Simulation summary

## clean W(110) surface, reaction ZrCp(NMe2)3 → C11H22N3Zr* + H* (by C-H scission; ZrCp(NMe2)3 = (cyclopentadienyl)tris(dimethylamido)zirconium) at a full inhibitor layer of (dimethylamino)trimethylsilane (bound by SiMe3(NMe2) → SiC5H14N* + ½ H2; 2.0 per nm²), less one molecule per cell,, 1.48 nm² cell
r2SCAN+rVV10 results
remark: an unconfirmed saddle
net Bader charge of the reacting W atom at the TS: 0.18 e
net Bader charge of the reacting C atom at the TS: 0.11 e
net Bader charge of the reacting H atom at the TS: -0.13 e